First-principles data

r2SCAN meta-GGA predicts that Ta_Ti at the unstable stacking fault along the 1/3[-12-10] slip path on (10-10) in Ti [P6_3/mmc] (remark: not checked against measurements; this method probably overstates the magnetism) has an E_seg at the site nearest the fault plane, negative for binding of -0.190 eV.
r2SCAN meta-GGA gives Rh replacing Pt at the coherent twin interface with (111) twin plane in Pt [Fm-3m] (remark: not checked against measurements) an E_seg at the site nearest the fault plane, negative for binding of 0.015 eV and a segregation energy at the lowest-energy site near the fault (negative = bound) of -0.014 eV.
RPBE on rescaled rev-vdW-DF2 geometries predicts that Sb_Al in NiAl(100) (Al-terminated, top-plane site) (remark: the same calculation in rev-vdW-DF2 missed its lab check on pure metals; run without spin, though it may be magnetic; metastable, as the impurity lies lower away from the site) has a segregation energy relative to the equivalent site 5.7 Å below the surface (negative if this site is favored) of -2.40 eV.
PBEsol on rescaled r2SCAN geometries (VASP) gives oxygen occupying the silicon site at a triple Shockley fault with (5,3) stacking on the (0001) plane of SiC [P6_3mc] (4H polytype, Zhdanov stacking sequence running towards the silicon face, in the 0 charge state) (remark: not checked against measurements) a stacking-fault segregation energy (site closest to the fault plane, bulk h-site reference, negative if favorable) of -0.001 eV and a segregation energy at the most stable site near the fault (relative to the bulk hexagonal site, negative if bound) of -0.010 eV.